- Mn4Li6O7 (space group R3): r²SCAN E_f -1.92 eV atom⁻¹
- KLuBeF6 (space group P21/m): HSE computed VBM–CBM gap 9.63 eV
- Cs2CrI4Br (space group P4/mmm): r2SCAN+U computed VBM–CBM gap 0.00 eV
- Cd2Ti2NaC (space group P63/mmc): r²SCAN E_f -0.41 eV atom⁻¹
- NaOH (space group Amm2): r2SCAN+rVV10 compression modulus 45 GPa
- ScMnO3 (space group P21/c): GGA-PBE magnetic moment 0.00 μB/atom
- Ba4P2Te (space group I-42d): r2SCAN+rVV10 cell volume per atom 35.3 Å³ per atom
- Ti2FeCoO6 (space group R3): GGA-PBE maximum local moment m_max 3.47 Bohr magnetons, Js 0.00 T, energy of the lowest non-ferromagnetic order relative to the ferromagnetic state -1 meV per magnetic atom
- tetragonal SnRb2I6: GGA-PBE E_f -0.88 eV atom⁻¹
- RuGdC2 (space group Cmcm): r²SCAN shear modulus G 96 GPa, Young's modulus (Y) 244 GPa
- K2AgF6 (space group C2/m): HSE computed VBM–CBM gap 2.27 eV
- Cr2MnSeS3 (space group Cm): r²SCAN magnetic moment 1.57 μB/atom [measured: Cr2MnSeS3 (spinel, Fd-3m): saturation moment per atom 0.42 μB (1.5 K, extrapolated to zero field, magnetization)]
- MnLi2F4 (space group Fd-3m): r2SCAN+U ρ 3.20 g/cc, signed distance to the hull of all other phases (positive above) 60 meV per atom
- Li7SnGe (space group Cmmm): GGA-PBE ρ 2.69 g/cc, signed distance to the hull of all other phases (positive above) 14 meV per atom, cohesive energy 2.37 eV atom⁻¹, density of states at the Fermi energy 0.17 per eV per atom
- Be2Os3Lu (space group P6/mmm), ISPIN = 1: r²SCAN E_f -0.17 eV atom⁻¹
- Al3TaB5 (space group P-3m1): GGA-PBE E_f -0.21 eV atom⁻¹
- K2PtTe (space group Cmcm): r2SCAN+rVV10 magnetic moment 0.00 μB/atom
- PbNa2I4 (space group C2/m): r2SCAN+rVV10 E_f -1.12 eV atom⁻¹
- Ba2YMoO6 (space group C2/m): r2SCAN+U E_f -3.09 eV atom⁻¹
- BiKO2 (space group C2/c): r2SCAN+rVV10 magnetic moment 0.00 μB/atom
- CoTiH4 (space group P4/nmm): r²SCAN magnetic moment 0.00 μB/atom
- Th2Fe2Co15 (space group R-3m): r²SCAN magnetic moment 1.51 μB/atom
- Sn2BiAgSe4 (space group Cm): HSEsol computed minimum direct energy gap 0.49 eV, ρ 7.09 g/cc, signed distance to the hull of all other phases (positive above) 28 meV per atom
- ordered MnSe0.25S0.75 (space group P-43m): r²SCAN E_f -1.07 eV atom⁻¹